Calculations on an ordered monolayer of the carboxylic acid C9H18O2 (R-COOH → RCOO* + H*, R = octyl, H* on a surface anion) on clean monoclinic HfO2(001) (3.79 molecules per nm², 1 per cell) with rev-vdW-DF2 (remark: includes a rearrangement of the surface) yield a number of gauche dihedrals in the tail chains of 0 per cell, an average number of molecule–surface bonds of 3 per molecule and an average O(molecule)–Hf(surface) bond distance of 2.34 Å.
With HSE06 (partly with r2SCAN force constants) + T-matrix and Boltzmann transport, we obtain for C replacing Ga in gallium antimonide (GaSb) (charge +1, no free-carrier scattering, 1e20 defects/cm³) (remark: the same calculation in r2SCAN missed its lab check on dopants that give free carriers; the defect's scattering is probably a little low) a mode-averaged phonon-defect scattering rate at 0.5 THz with only the interatomic force constants (IFCs) perturbed of 0.014 ns⁻¹, a mode-averaged phonon-defect scattering rate at 1 THz with only the interatomic force constants (IFCs) perturbed of 0.43 ns⁻¹, a mode-averaged phonon-defect scattering rate at 1.5 THz with only the interatomic force constants (IFCs) perturbed of 12 ns⁻¹, a mode-averaged phonon-defect scattering rate at 2 THz with only the interatomic force constants (IFCs) perturbed of 55 ns⁻¹ and a mode-averaged phonon-defect scattering rate at 3 THz with only the interatomic force constants (IFCs) perturbed of 21 ns⁻¹.
Calculations on a Si atom (bonded to 1 H at 1.77 Å and 4 C at 1.90 to 1.94 Å; bonded to the added H; 6.5 Å into the 4H-SiC from the interface at the C face (000-1) of 4H-SiC) at interstitial H (charge -1; 7.1 Å into the 4H-SiC from the interface at the C face (000-1) of 4H-SiC) in a stack of 4H-SiC with a nitrided SiO2 dielectric on its polar faces with HSE06 ΔSCF (remark: atoms' shifts narrowly missed their lab check; one small model of the interface; the frozen core made Si's shifts 12% too large in test molecules) yield a Si 2p binding energy minus its average over interior sites of the 4H-SiC without the defect of -0.52 eV.
With r2SCAN on r2SCAN+rVV10 geometries, we obtain for a surface Ti atom (bonded to 5 N, and to N of the adsorbate; 0.1 Å below the adsorbate-free surface's top heavy atom) beside intact adsorbed BuNH2 on TiN(100) (clean surface) (coverage 0.86 per nm²) a ground-state QTAIM charge of Ti of 1.87 e and a Bader charge on core-ionised Ti, counting the hole's positive charge of 1.49 e.
Calculations on a vacancy of Ga in β-Ga2O3 in C2/m (on the Ga site with 4 O neighbours at a mean 1.84 Å, net spin 1 μB at charge -2 and 0 μB at charge -3, in a metastable form at charge -3) with r2SCAN + one-dimensional multiphonon theory with HSE06 coupling (remark: one charge is never the lowest (negative U); the host also self-traps holes; from an extrapolated curve; other routes probably dominate; near or past the s-wave limit, so it only shows fast capture; such values missed their lab check badly, and real capture can be far faster) yield a direct NMP hole capture cross section, 300 K, charge state -3 of 1.2e-14 cm².
Calculations on a surface Mo atom (bonded to 10 Mo, and to 2 C of the adsorbate; 0.1 Å above the adsorbate-free surface's top heavy atom; one of 2 alike) beside intact adsorbed HfCp2Me2 on bare Mo(110) (coverage 0.89 per nm²) with r2SCAN+rVV10 (remark: partly dissociated, with a bond stretched by over 18%; at best metastable, as a reacted form is lower) yield a shortest Mo–Mo bond of 2.69 Å, a max. Mo-Mo bond distance of 3.17 Å, a shortest Mo–C_ads bond distance of 2.41 Å and a length of the longest molybdenum–carbon bond to the adsorbed species of 2.46 Å.
Calculations on the reaction O-[C3H9Si]* + Mo(NtBu)2(NMe2)2 → O-Mo(NtBu)2(NMe2)* + [C3H9Si]NMe2 (Mo(NtBu)2(NMe2)2 = bis(tert-butylimido)bis(dimethylamido)molybdenum) at a full inhibitor layer of (dimethylamino)trimethylsilane (bound by SiMe3(NMe2) + H* → SiC3H9* + C2H7N; 2.8 per nm²), less one molecule per cell, on amorphous SiO2 with 4.1 OH/nm² (1.45 nm² cell, gas at 10 Pa) with transition-state theory on rev-vdW-DF2//r2SCAN+rVV10 (remark: not checked against measurements; an unconfirmed saddle; one patch of a glass that a learned potential made; the slab has a lower form; with estimated vibrations) yield a base-10 logarithm of the unimolecular rate constant from the adsorbed state in s⁻¹ at 250 °C of -11.0.
With DD-PBE0 on r2SCAN geometries, we obtain for interstitial Au in amorphous As2Se3 (charge +1, Fermi level at mid-gap, mean over cells' lowest sites) (remark: not checked against measurements; a learned potential made the glass; the guest binds to a flaw of the glass in some cells) an incorporation energy relative to an isolated Au atom of -2.75 eV.
With BEEF-vdW on rescaled rev-vdW-DF2 geometries, we obtain for subsurface interstitial C under the Si-terminated IrSi(011) surface (axes b < a < c, 1.3 C atoms/nm², most stable site 2.15 to 4.3 Å deep) (remark: the same calculation in rev-vdW-DF2 missed its lab check on pure metals; a whole plane shifted sideways, so it may depend on the slab's size) a C incorporation energy referenced to gaseous CH4 minus 2 H2 (negative means exothermic) of 3.61 eV and an energy referenced to carbon adsorbed on the surface of 0.80 eV.
With r2SCAN-D4//ωB97X-D3(BJ), we obtain for gas-phase negative ion formation via e⁻ + CrH2 → CrH⁻ + H (remark: not checked against measurements; a ground state's spin is unsure) a thermochemical threshold at 0 K of 1.70 eV.
Calculations on the aqueous cleavage of the B-N bond of B(OH)2-NHB(NH2)2 (a cluster model of boron nitride) by acid hydrolysis with H3O⁺ (3 further explicit waters, etchant at 1 mol/L, associative path) with ωB97M-V/SMD//B3LYP-D4 (remark: this method missed its lab check) yield a Gibbs free energy barrier at 25 °C (largest rise from the reactants or any preceding minimum) of 43.9 kJ mol⁻¹, a log10 of the Eyring rate constant per bond (s⁻¹) at 25 °C and 1 M etchant of 5.1 and a per-bond log_10(k_TST/L mol⁻¹ s⁻¹) at 25 °C in the dilute limit of 6.8.
Calculations on randomly placed interstitial N atoms in CoSi in P213 (12.0 per 100 lattice sites) with DFT-PBEsol (remark: not fully relaxed) yield a volumetric mass density of 6.37 g/cm3 and a volume change relative to the perfect crystal with the same number of lattice sites (uncertainty at least 0.5 percentage points) of 11.6 %.